First-principles data

* 4H-SiC, beryllium–oxygen complex (Be_Si–O_i), global-minimum configuration found for each charge state: DFT-HSE06 (remark: its two charges lie on unlike sites or axes; not checked against measurements) (0/-) defect level above the top of the valence band 1.41 eV, pressure coefficient of ε(0/-1) − EV 22 meV/GPa, pressure coefficient of EC − ε(0/-1) -20 meV/GPa
* diamond cubic Si in Fd-3m, gold–sulfur complex (Au_Si–S_Si), spin-polarized, total moment 2 μB at charge state +1 and 1 μB at charge state 0: DFT-r2SCAN (remark: the spin is unsure; this method missed its lab check) (+/0) defect level above the top of the valence band 0.34 eV, (+/0) defect level below the bottom of the conduction band 0.44 eV
* ordered In0.5Al0.5P in P-4m2, platinum on the aluminum site (Pt_Al): DFT-HSE06 (remark: spin-orbit coupling matters here, and is left out; less sure for a partly filled d or f shell) (+/0) defect level above the top of the valence band 0.41 eV, (+/0) defect level below the bottom of the conduction band 1.86 eV, (0/-) defect level above the top of the valence band 0.89 eV, (0/-) defect level below the bottom of the conduction band 1.38 eV, (-/2-) defect level above the top of the valence band 1.81 eV, (-/2-) defect level below the bottom of the conduction band 0.46 eV
* wurtzite AlN in P63mc, P on Al's site, net spin 1 μB at charge -1 and 0 μB at charge -2: DFT-HSE06 (remark: one charge is never the lowest (negative U)) (-/2-) defect level above the top of the valence band 4.51 eV, (-/2-) defect level below the bottom of the conduction band 1.08 eV
* interstitial La in amorphous Si4O5N2, mean of per-cell minimum-energy sites: r2SCAN+rVV10 on r2SCAN geometries (remark: not checked against measurements; a learned potential made the glass) (3+/+) defect level above the top of the valence band 0.90 eV, (+/0) defect level above the top of the valence band 3.51 eV
* ferroelectric LiTaO3 in R3c, interstitial Co: DFT-HSE06 (remark: a lower state may be missing; less sure for a partly filled d or f shell; the host's gap is unsure; this method missed its lab check) (4+/3+) defect level above the top of the valence band 0.98 eV, (4+/3+) defect level below the bottom of the conduction band 4.45 eV, (3+/2+) defect level above the top of the valence band 2.35 eV, (3+/2+) defect level below the bottom of the conduction band 3.08 eV, (2+/+) defect level above the top of the valence band 3.89 eV, (2+/+) defect level below the bottom of the conduction band 1.54 eV
* monoclinic ZrO2 in P21/c, magnesium on the zirconium site (Mg_Zr), spin-polarized, total moment 1 μB at charge state -1 and 0 μB at charge state -2: DFT-r2SCAN (remark: one charge is never the lowest (negative U); this method missed its lab check) (-/2-) defect level above the top of the valence band 0.36 eV, (-/2-) defect level below the bottom of the conduction band 3.79 eV
* ordered GeSe0.25S0.75 in P-1, tantalum interstitial defect (Ta_i), atomically ordered alloy: DD-RSH-CAM (remark: a lower state may be missing; spin-orbit coupling matters here, and is left out; less sure for a partly filled d or f shell; a charge may not be stable; an unsure finite-size correction; this method missed its lab check) (5+/4+) defect level above the top of the valence band 0.03 eV, (5+/4+) defect level below the bottom of the conduction band 1.55 eV
* ordered Mg0.5Zn0.5O in Pmc21, chromium on the magnesium site (Cr_Mg), atomically ordered alloy: DD-RSH-CAM (remark: less sure for a partly filled d or f shell; the host's gap may be too wide; this method missed its lab check) (2+/+) defect level above the top of the valence band 2.35 eV, (2+/+) defect level below the bottom of the conduction band 3.38 eV, (+/0) defect level above the top of the valence band 4.31 eV, (+/0) defect level below the bottom of the conduction band 1.42 eV
* Al7BN8 in Cm, tungsten on the boron site (W_B), atomically ordered alloy: DFT-HSE06 (remark: spin-orbit coupling matters here, and is left out; not converged with the cell's size; less sure for a partly filled d or f shell; a charge may not be stable; the carriers may be the host's own; the host's gap may be too narrow) (-/3-) defect level above the top of the valence band 4.97 eV, (-/3-) defect level below the bottom of the conduction band 0.07 eV
* zinc-blende ZnS in F-43m, Na on Zn's site next to interstitial H, in its lowest form at each charge: DFT-HSE06 (remark: the pair may not be bound; not checked against measurements) (0/2-) defect level above the top of the valence band 2.83 eV, pressure coefficient of ε(0/-2) − EV 1 meV/GPa, pressure coefficient of EC − ε(0/-2) 62 meV/GPa
* an adatom of Sb on free-standing monolayer 1T-ZrS2: DFT-HSE06 (remark: such values missed their lab check) (2+/+) defect level above the top of the valence band 0.96 eV, (2+/+) defect level below the bottom of the conduction band 1.09 eV, ε(+2/+1) vs. vacuum -6.15 eV, (+/0) defect level above the top of the valence band 1.59 eV, (+/0) defect level below the bottom of the conduction band 0.47 eV, ε(+1/0) vs. vacuum -5.52 eV
* ferroelectric LiNbO3 in R3c, vanadium (V, which isn't a vacancy) on Li's site: DFT-HSE06 (remark: less sure for a partly filled d or f shell; the host's gap is unsure; this method missed its lab check) (4+/3+) defect level above the top of the valence band 2.06 eV, (4+/3+) defect level below the bottom of the conduction band 3.07 eV, (3+/2+) defect level above the top of the valence band 2.66 eV, (3+/2+) defect level below the bottom of the conduction band 2.47 eV, (2+/+) defect level above the top of the valence band 3.87 eV, (2+/+) defect level below the bottom of the conduction band 1.26 eV
* beta-Si3N4 in P63/m, B on Si's site next to C on Si's site, net spin 1 μB at charge -2 and 0 μB at charge -3: HISS (remark: the pair isn't bound at some charges; this method missed its lab check) (2-/3-) defect level above the top of the valence band 5.26 eV, (2-/3-) defect level below the bottom of the conduction band 1.36 eV
* V-for-W substitution in 4% biaxially tensile-strained freestanding monolayer 2H-WSe2: dielectric-dependent range-separated hybrid r2SCAN (remark: a charge is only barely stable; such values missed their lab check) (+/0) defect level above the top of the valence band 0.10 eV, (+/0) defect level below the bottom of the conduction band 1.85 eV, ε(+1/0) vs. vacuum -5.74 eV
* cubic BAs, silicon–silicon complex (Si_B–Si_B), global-minimum configuration found for each charge state: DD-r2SCAN (remark: the pair may not be bound; not checked against measurements) (2+/+) defect level above the top of the valence band 1.39 eV, pressure coefficient of ε(+2/+1) − EV -9 meV/GPa, pressure coefficient of EC − ε(+2/+1) 2 meV/GPa
* Ga3AlP4 in P-43m, interstitial Ti, an ordered alloy: DFT-HSE06 (remark: a lower state may be missing; less sure for a partly filled d or f shell; this method missed its lab check) (2+/+) defect level above the top of the valence band 0.78 eV, (2+/+) defect level below the bottom of the conduction band 1.51 eV, (+/0) defect level above the top of the valence band 2.11 eV, (+/0) defect level below the bottom of the conduction band 0.18 eV
* anosovite-type Ta3N5, bismuth on the tantalum site (Bi_Ta), 4c Wyckoff site, 6 N neighbors, mean distance 2.08 Å: DD-RSH-CAM (remark: spin-orbit coupling matters here, and is left out) (4+/0) defect level above the top of the valence band 0.71 eV, (4+/0) defect level below the bottom of the conduction band 1.60 eV, (0/2-) defect level above the top of the valence band 1.45 eV, (0/2-) defect level below the bottom of the conduction band 0.86 eV
* BiSbTe3 in P2/m, interstitial P, an ordered alloy: DFT-HSE06 (remark: an unsure finite-size correction; a lower state may be missing; spin-orbit coupling matters here, and is left out; a charge may not be stable; this method missed its lab check) (3+/-) defect level above the top of the valence band 0.29 eV, (3+/-) defect level below the bottom of the conduction band 0.35 eV
* cubic Y2O3, copper on the yttrium site (Cu_Y), Y site in a shell of 6 O, mean radius 2.28 Å, charge states +2 and +1 with net moments of 2 μB and 1 μB respectively: DFT-r2SCAN (remark: the same atoms are lower as another defect; the spin is unsure; one charge would lose its carrier to a band; the host itself traps this carrier about as well; this method missed its lab check) (2+/+) defect level above the top of the valence band -0.23 eV, (2+/+) defect level below the bottom of the conduction band 4.91 eV
* wurtzite GaN in P63mc, Mn on Ga's site next to Sn on Ga's site, net spin 4 μB at charge +1 and 5 μB at charge 0: DFT-r2SCAN (remark: this method missed its lab check) (+/0) defect level above the top of the valence band 1.04 eV, (+/0) defect level below the bottom of the conduction band 1.32 eV
* ordered Ga0.25Al0.75P in P-43m, nitrogen interstitial defect (N_i), atomically ordered alloy: G₀W₀@r2SCAN + r2SCAN relaxation energies (remark: a lower state may be missing; a charge may not be stable; not converged with the cell's size; not checked against measurements) (2+/+) defect level above the top of the valence band 0.00 eV
* HfSiO4 in I41/amd, Zn on Hf's site, net spin 1 μB at charge -1 and 0 μB at charge -2: DD-r2SCAN (remark: one charge is never the lowest (negative U)) (-/2-) defect level above the top of the valence band 1.82 eV, (-/2-) defect level below the bottom of the conduction band 6.77 eV
* BN in F-43m, cobalt on the boron site (Co_B), spin-polarized, total moment 2 μB at charge state 0 and 3 μB at charge state -1: DFT-r2SCAN (remark: this method missed its lab check) (0/-) defect level above the top of the valence band 1.95 eV, (0/-) defect level below the bottom of the conduction band 3.04 eV